Simulation summary

Crystal & Symmetry & Case & Theory & Result \\
\hline
Bi1 Cu1 Se1 Te1 & No. 166 & two-dimensional structure, 2 layers & DFT-LDA & E_vac − E_VBM 5.2 eV \\
Al1 In2 N3 & No. 119 & - & DFT (PBEsol) & average volume per atom 14 A^3/atom \\
Co5Pt7 & Cm & neutral H interstitial, 36-atom cell & DFT (PBEsol) & density of states within about 0.4 eV of the Fermi energy 1.080 states/eV per atom; degree of spin polarisation around E_F -40.21 %; total spin magnetic moment of the cell 32.9 μ_B; maximum atom-resolved spin moment 1.896 μ_B \\
Cr1 Mo1 Nb6(100) surface & No. 139 & 6.8 Å film & HSE06 hybrid DFT & degree of spin polarisation around E_F 14.45 %; maximum atom-resolved spin moment 3.349 μ_B \\